| Compound | Space group | Functional | V/N [Å3/atom] |
|---|---|---|---|
| Ir4CoAl5 | P4/mmm | r2SCAN | 13.0 |